Q: What does TPSSh give for AgGaSeTe (I2_12_12_1, orthorhombic) (on the lattice of AgAlSeTe)?
A: The theoretical Eg^dir is 1.094 eV.

Q: What does GGA-PBEsol give for Ba2La2NaAgS6 (Amm2, orthorhombic)?
A: The orientationally averaged electronic relative permittivity εr,∞ is 6.029 and the static refractive index n(0) averaged over directions is 2.455.

Q: What does TPSS give for Ta3Ir (Pm-3n, cubic)?
A: The atomic volume is 17.0 Å^3/atom.

Q: What does DFT-LDA give for BaMgAu2V2O8 (P-3)?
A: The theoretical bandgap energy is 1.68 eV.

Task: estimate the rSCAN result for TiPdTe4 (P-3m1) (on the lattice of PtPdTe4).
Answer: theoretical bandgap energy 0.00 eV

Task: estimate the GGA-PBEsol result for Ni4CuAgAl6 (C2/m, monoclinic) (on the lattice of Ti4CuAgAl6).
Answer: wavenumber of the lowest-lying optical phonon at the Brillouin zone centre (negative if imaginary) -68.11 cm^-1

Q: What does PET-OMat-S (machine-learned potential) give for Zr4AgZn3 (P4/mmm)?
A: The formation energy per atom is -0.22 eV/atom.

Q: What does GGA-PBEsol give for ordered Mg0.75Hg0.25O (Imm2, orthorhombic)?
A: The hole effective mass mh* harmonically averaged over directions is 1.997 m_e.

Task: estimate the GGA-PBEsol result for Pd9AlSn2 (P-3m1, trigonal).
Answer: compression modulus 184 GPa

Task: estimate the HSE06 hybrid DFT result for Y5Ag (P4/mmm, tetragonal) (remark: doubtful: it includes the strain energy of another functional's geometry).
Answer: formation energy per atom -0.06 eV/atom

Task: estimate the HISS+SOC result for InGaTe (P3m1, trigonal) (-2% uniaxial strain along [0001]).
Answer: electronic DOS in a window of about ±0.2 eV centered on the Fermi energy 0.221 states/eV per atom, Fermi velocity averaged over the Fermi surface 7.440 10⁵ m/s, strain energy per atom 0.527 meV per atom and uniaxial stress (+ tensile, − compressive) -0.209 GPa

Q: What does RS-DDH give for InAl2N3 (P-3m1) (at 12 GPa)?
A: The theoretical Eg^dir is 4.709 eV.

Task: estimate the r2SCAN meta-GGA result for Mo4S2Se5Te (P3m1, trigonal) (remark: doubtful: it includes the strain energy of another functional's geometry).
Answer: formation energy per atom -0.49 eV/atom

Q: What does PET-OMat-S (machine-learned potential) give for In5P3Sb2 (I-4m2)?
A: The atomic volume is 30.2 Å^3/atom.

Q: What does r2SCAN meta-GGA give for LaPd2Al3 (P6/mmm, hexagonal)?
A: The bulk resistivity at room temperature is 15.6 micro-ohm cm.

Q: What does optB86b-vdW+U give for RbCrS2 (R3m)?
A: The theoretical bandgap energy is 1.46 eV.